Q: What does HSE06+D3 give for zirconium disulphide (ZrS<sub>2</sub>) in P6<sub>3</sub>mc (biaxially strained by -4.5% in the (0001) plane)?
A: The theoretical smallest direct gap is 2.315 eV, the energy relative to the unstrained cell is 52.95 meV/atom and the mean in-plane stress, positive in tension is -8.542 GPa.

Q: What does r2SCAN+D3(BJ) give for ordered Ga<sub>0.5</sub>Al<sub>0.5</sub>Se<sub>0.5</sub>S<sub>0.5</sub> in P3m1 (ε<sub>biax</sub> = -3% in the (0001) plane, all other strains zero)?
A: The mean distance to the nearest neighbour is 2.351 Å, the shortest distance from Se to its first shell of neighbours is 2.407 Å and the longest distance from Se to its first shell of neighbours is 2.407 Å.